DFT results

Task: estimate the r²SCAN with HSE06 band edges result for FeB4 on Si(001) (remark: this method failed its lab check).
Answer: E_c − E_F at the interface 0.37 eV and E_F − E_v at the interface 0.75 eV

Task: estimate the r²SCAN+rVV10 result for BaTiO3(100) (P4mm) on MgAl2Se4(0001) (R-3m).
Answer: work of separation per unit area 0.31 J/m2, shortest nearest-neighbor distance across the interface 3.13 Å and interface dipole potential 0.31 eV

Q: What does DFT-r2SCAN give for Pt in place of Pd at the interface of Pd(001) on GaAs(001) (1.56×10¹⁴ per cm²) (remark: an idealized interface; this method failed its lab check on Si and Ge)?
A: The site energy w.r.t. the main interface site (substitutional, 1st Pd atomic layer) is 0.00 eV, the energy at the substitutional site in the second Pd atomic layer relative to the main interface site is 0.00 eV and the relative energy when substituting for Pd in the bulk-like region of Pd (main interface site = 0) is -0.02 eV.

Q: What does r²SCAN+rVV10 give for AuSn4(001) (Ccce) on TiS2(0001) (P-3m1) (remark: this method failed a lab check: work of separation)?
A: The work of separation per unit area is 0.69 J/m2.

Q: What does HSE06 + spin-orbit coupling give for an In0.1875Ga0.8125As0.9375P0.0625/In0.125Al0.375Ga0.5As heterostructure on a (001) GaAs substrate?
A: The conduction band offset (second layer relative to the first layer) is 0.393 eV, the valence band offset (first layer relative to the second layer) is 0.178 eV, the computed bandgap of the first layer is 1.110 eV and the computed bandgap of the second layer is 1.681 eV.

Task: estimate the r²SCAN+rVV10 result for the In(101)/TaN-terminated Ta2N(10−11) interface.
Answer: interface separation energy 1.74 J/m2, work of adhesion W_ad (at most 2γ_metal) 1.03 J/m2, contact angle θ 0 degrees and interfacial distance 2.08 Å

Task: estimate the r²SCAN+rVV10 result for PbSe(110) (Fm-3m) on GeSe(001) (Pnma).
Answer: work of separation per unit area 0.34 J/m2, shortest nearest-neighbor distance across the interface 2.54 Å and interface dipole potential -0.33 eV

Q: What does r²SCAN+rVV10 give for Ir(111) (Fm-3m) on Li2PdO2(001) (Immm) (remark: this method failed a lab check: work of separation)?
A: The work of separation per unit area is 0.90 J/m2.

Task: estimate the DFT-r2SCAN result for Au5Sn in contact with InAs(110).
Answer: specific interfacial energy 0.22 J/m2

Q: What does r²SCAN with HSE06 band edges give for TiB2 in contact with Ge(111) (remark: this method failed its lab check)?
A: The E_c − E_F at the interface is 0.72 eV and the E_F − E_v at the interface is -0.07 eV.

Task: estimate the r²SCAN+rVV10 result for ZrSi2(001) (Cmcm) on SiC(110) (F-43m) (remark: this method failed a lab check: work of separation).
Answer: work of separation per unit area 2.65 J/m2

Task: estimate the r²SCAN+rVV10 result for ThGe(100) (Fm-3m) on HfSiS(001) (P4/nmm).
Answer: work of separation per unit area 0.92 J/m2, shortest nearest-neighbor distance across the interface 2.42 Å and contact potential difference Φ(film) − Φ(substrate) -0.76 eV

Task: estimate the r²SCAN+rVV10 result for MoC(11-20) (P-6m2) on La4Ti3O12(0001) (R-3) (remark: this method failed a lab check: work of separation).
Answer: work of separation per unit area 2.16 J/m2

Task: estimate the r²SCAN+rVV10 result for Pnma TiSi(001) on Pm-3n Nb3Sn(111).
Answer: work of separation per unit area 3.58 J/m2, shortest nearest-neighbor distance across the interface 2.46 Å and contact potential difference Φ(film) − Φ(substrate) 0.25 eV

Q: What does r²SCAN+rVV10 give for P42/mnm IrO2(110) on R-3m SrNiF6(11-20)?
A: The shortest nearest-neighbor distance across the interface is 2.01 Å and the interface dipole potential is -1.52 eV.

Task: estimate the r²SCAN+rVV10 with HSE06 band edges result for a bilayer with GaS on top of Mo0.25W0.75Se2.
Answer: conduction band offset (top layer relative to the bottom layer) 0.085 eV

Q: What does r²SCAN+rVV10 give for Pd(001) on ZrO2(101) (tetragonal zirconia structure)?
A: The interfacial distance is 1.73 Å.

Q: What does a dielectric-dependent hybrid + spin-orbit coupling give for a β-(Al0.25Ga0.75)2O3/β-(Al0.75Ga0.25)2O3 heterostructure on a (−201) β-(Al0.25Ga0.75)2O3 substrate?
A: The conduction band offset (second layer relative to the first layer) is 0.887 eV, the computed bandgap of the first layer is 5.554 eV and the computed bandgap of the second layer is 6.791 eV.

Task: estimate the DFT-r2SCAN result for Ru2Si in contact with GaN(10-10).
Answer: specific interfacial energy 1.87 J/m2

Q: What does DFT-r2SCAN give for NbZr on top of amorphous Al2O3 (remark: a learned potential made the glass)?
A: The workfunction of the detached gate metal is 3.415 eV and the ideal work of separation with unrelaxed surfaces is 3.592 J/m2.

Q: What does r²SCAN+rVV10 with HSE06 band edges give for InP(100) (F-43m) on a CuAlTe2(001) (I-42d) substrate, coincidence cell 2 (remark: not checked against measurements)?
A: The valence band offset (film relative to the substrate) is -0.71 eV and the conduction band offset (film relative to the substrate) is -1.44 eV.

Q: What does r²SCAN+rVV10 give for BL Pb2Bi2S5 (remark: this method failed a lab check: work of separation)?
A: The separation energy per unit area is 0.283 J/m2.

Task: estimate the r²SCAN+rVV10 with HSE06 band edges result for Pd2B(010) (Pnnm)/RuSb2(101) (Pnnm) (remark: this method failed a lab check: a barrier's change between two metals on one substrate).
Answer: E_c − E_F at the interface 0.27 eV and E_F − E_v at the interface 0.25 eV

Q: What does DFT-r2SCAN give for crystalline MoWN2 on top of amorphous ZrO2, with 7 O/nm² at the interface (remark: a learned potential made the glass)?
A: The workfunction of the detached gate metal is 5.144 eV.